Calculated properties

Cu6In3ScGa2O12 (space group P-31m) was studied in MACE-MPA-0 (machine-learned potential), where its volume equals 13 Å³/atom.
A neutral zinc self-interstitial in hexagonal ZnTe (space group P6$_3$mc, hexagonal) (36-atom host supercell, Zn-rich regime) was studied in MACE-MPA-0 (machine-learned potential), where its formation energy equals 1.3 eV.
orthorhombic yttrium aluminum indium nitride (YAl$_2$InN$_4$) (space group Pmmm, orthorhombic) was studied in HSE06@PBE, where its calculated band gap equals 2.1 eV.
A sheet of monoclinic InSe (space group C2/m) (3 layers) was studied in HSE06@PBE, where its calculated smallest direct gap equals 2.010 eV. In the lab, bulk InSe (layered) shows a smallest direct gap of 1.42 eV (optical).